{"compound": "Ba6Ca2Ru3TaO18", "space_group": "P3m1, no. 156", "method": "DFT (r2SCAN)", "2p orbital population per O atom (occupied states)": 5.1, "occupied O 2p band center relative to the valence band maximum [eV]": -2.75}
{"compound": "Y3Rh9Sn3As2 (yttrium rhodium tin arsenide)", "space_group": "P-62m, no. 189", "method": "DFT (r2SCAN)", "5p orbital population per Sn atom (occupied states)": 2.6, "occupied Sn 5p band center relative to the Fermi level [eV]": -3.82, "4s orbital population per As atom (occupied states)": 1.5, "occupied As 4s band center relative to the Fermi level [eV]": -12.96, "4p orbital population per As atom (occupied states)": 3.4, "occupied As 4p band center relative to the Fermi level [eV]": -5.41}